Simulation summary

[HSE06+D3] HgIF (space group #11): net magnetic moment μ = 0.00 μB per atom
[r2SCAN] Os4Ir5 (space group #139): net magnetic moment μ = 0.00 μB per atom
[r2SCAN+rVV10] MgNiIn4Al4F30 (space group P-1), no spin: crystallographic density D_x = 4.33 g/cm³, cohesive energy E_c = 4.67 eV atom⁻¹
[r2SCAN+rVV10] Ba13In14OSe12 (space group #8): V/N = 32.3 Å³/atom